Calculated properties

Task: estimate the PBE result for the point defect V_Sb× (next to 1 Ga and 3 In) in Ga₂InSb₃ (space group P3m1) (24-atom supercell).
Answer: average nearest-neighbor outward relaxation at the defect site -0.265 Å and maximum host-atom displacement 0.490 Å

Q: What does PBE give for the point defect Cu_Sb× in Co₂Cu₂AsSb (space group P4mm) (24-atom supercell)?
A: The average nearest-neighbor outward relaxation at the defect site is -0.118 Å and the maximum host-atom displacement is 0.256 Å.

Task: estimate the r2SCAN result for a neutral Pd-on-Si antisite in Pd2Si (space group Pnma) (24-atom cell).
Answer: average nearest-neighbor outward relaxation at the defect site 0.166 Å and maximum host-atom displacement 0.644 Å

Q: What does PBEsol give for the point defect Y_Sc× (site 2 of 3) in InSc₃YN₅ (space group R3m) (30-atom supercell)?
A: The average nearest-neighbor outward relaxation at the defect site is 0.071 Å and the maximum host-atom displacement is 0.081 Å.